DFT results

crystal	symmetry	system	theory	result
ordered Sn0.25Ge0.5Si0.25O2	Pmmm	+1.5% equibiaxial strain in (001), other strain components zero	MACE-MPA-0 (machine-learned potential)	total energy per atom referenced to zero strain 8.673 meV atom⁻¹; ⟨σ∥⟩ (tension positive) 8.914 GPa
ordered W0.5Mo0.5Se2	P-6m2	+2% equibiaxial strain in (0001), other strain components zero	rev-vdW-DF2	total energy per atom referenced to zero strain 10.55 meV atom⁻¹; ⟨σ∥⟩ (tension positive) 4.100 GPa
wurtzite InN	P63mc	+3% uniaxial strain along [0001], other dimensions held	GFN1-xTB (tight binding)	total energy per atom referenced to zero strain 6.209 meV atom⁻¹; stress along the uniaxial loading direction (positive for tension) 3.747 GPa
ordered Mg0.5Zn0.5O	P3m1	biaxial ε∥ = +1%, (11-20) plane	rigid-ion Morse (force field)	total energy per atom referenced to zero strain 1.055 meV atom⁻¹; ⟨σ∥⟩ (tension positive) 1.455 GPa